First-principles data

Crystal, System, Method, Remark, "log₁₀ of uptake rate on TiN(100) over SiO₂ (lower limit, 150 °C)", "log₁₀ of uptake rate on TiN(100) over SiO₂ (lower limit, 250 °C)", "log₁₀ of uptake rate on TiN(100) over SiO₂ (lower limit, 350 °C)", Upper limit of the base-10 logarithm of the uptake rate on TiN(100) relative to SiO₂ at 150 °C, Upper limit of the base-10 logarithm of the uptake rate on TiN(100) relative to SiO₂ at 250 °C, Upper limit of the base-10 logarithm of the uptake rate on TiN(100) relative to SiO₂ at 350 °C
"bare TiN(100) vs. a-SiO₂, σ(OH) = 4.1 nm⁻²", "initial uptake of bis(cyclopentadienyl)ruthenium after the inhibitor trimethoxy(propyl)silane (100 Pa; a full layer wherever it stays), precursor at 10 Pa", transition-state theory on rev-vdW-DF2//r2SCAN+rVV10 (no better than guessing on published processes), "this method missed its lab check on sticking probabilities; first steps on ideal surfaces, not a film's selectivity; one patch of a glass that a learned potential made; the limits are for a further step that takes 1 s or no time; the slab has a lower form; this approach missed its lab check on selectivity; uptake on TiN(100) may be too high", 5.2, 3.4, 2.3, 10.3, 7.5, 5.7